First-principles data

| Crystal | Case | Theory | Remark | Intensity-weighted band center in the harmonic approximation [cm⁻¹] |
|---|---|---|---|---|
| OH-terminated α-cristobalite SiO2(101) with 4.9 single Si-OH groups per nm² | band of the Si-O stretch of OH bonded to Si (mixed with the bend of OH bonded to Si; motion of the slab's own bonds; 5 modes per cell) at the reacting site after the step Ta-O-H* + HfCl4 → Ta-O-HfCl3* + HCl (earlier: TaCl5 binds at O-H and loses Cl as HCl, then H2O replaces the grafted group's Cl with OH, releasing HCl (four times)), 1.6 nm² cell | PBEsol | such values missed their lab check in r2SCAN+rVV10; the product may have lower forms | 923 |